Computed values

According to PBEsol, AgIr2Cu21 (P2/m) has an E_f of 0.07 eV atom⁻¹.

At the PBEsol level, PbMn2SeTe2 (P3m1) (remark: not the ground state) shows an E_f of -0.01 eV atom⁻¹.

At the r²SCAN+rVV10 level, Cu₂Pd₆Ca₃Ba (R3m, rhombohedral) shows an E_f of -0.56 eV atom⁻¹.

According to HSE06, MnMo₂S₂Se₄ (P3m1, trigonal) (remark: not the ground state; doubtful: it includes the strain energy of another functional's geometry) has an E_f of -0.59 eV atom⁻¹.

At the HSE06 level, GaNi₂La (P6₃/mmc, hexagonal) shows an E_f of -0.53 eV atom⁻¹.

At the r2SCAN level, RhAgCs₂F₆ (Fm3̄m, cubic) shows an E_f of -2.29 eV atom⁻¹.

At the PBEsol level, Fe₄ULiP₄ (Cmmm, orthorhombic) shows an E_f of -0.80 eV atom⁻¹.

According to MS-PBEl, Al₃Ni₂PtCo₂ (Pmm2, orthorhombic) (remark: doubtful: it includes the strain energy of another functional's geometry) has an E_f of -0.51 eV atom⁻¹.

At the PET-MAD-S 1.6 (machine-learned potential) level, HgPbS₂ (P4/mmm, tetragonal) shows an E_f of -0.36 eV atom⁻¹.

At the MS2 level, CrFrTe₂ (R3̄m, rhombohedral) shows an E_f of -0.64 eV atom⁻¹.

According to PET-OMat-S (machine-learned potential), Cu₂AgPt₂ (I4mm, tetragonal) has an E_f of -0.02 eV atom⁻¹.

At the BEEF-vdW level, Mo₂W₂S₅Te₃ (P3m1, trigonal) shows an E_f of -0.54 eV atom⁻¹.

According to HSE06, Al₄Y₃GdO₁₂ (Pm, monoclinic) (remark: doubtful: it includes the strain energy of another functional's geometry) has an E_f of -3.46 eV atom⁻¹.

According to r2SCAN, LiLuBaTe₃ (P2₁/m, monoclinic) has an E_f of -1.68 eV atom⁻¹.

At the LDA level, W2GaC (R-3m) (remark: doubtful: it includes the strain energy of another functional's geometry) shows an E_f of 0.11 eV atom⁻¹.

According to SevenNet-l3i5 (machine-learned potential), Cu₈Cd (I4/mmm, tetragonal) has an E_f of 0.05 eV atom⁻¹.

According to r2SCAN, HgLi₂SiS₂Se₂ (Aem2, orthorhombic) has an E_f of -0.91 eV atom⁻¹.

According to PBEsol, MgK₂Cl₂I₂ (I4/mmm, tetragonal) has an E_f of -1.76 eV atom⁻¹.

According to SevenNet-0 (machine-learned potential), RhRuTi₄ (P4/mmm, tetragonal) has an E_f of -0.60 eV atom⁻¹.

At the r2SCAN level, La5As4Sb (I4/mmm) shows an E_f of -1.77 eV atom⁻¹.

According to r2SCAN, Co4ZnGaN2 (P-6m2) has an E_f of 0.06 eV atom⁻¹.

At the SevenNet-l3i5 (machine-learned potential) level, SrCs₂Te₂O₈ (R3̄m, rhombohedral) shows an E_f of -1.53 eV atom⁻¹.

According to r2SCAN, AlNi₅Co (I4mm, tetragonal) has an E_f of -0.14 eV atom⁻¹.

At the r2SCAN level, GaIn₅N₄Sb₂ (Pmm2, orthorhombic) shows an E_f of -0.07 eV atom⁻¹.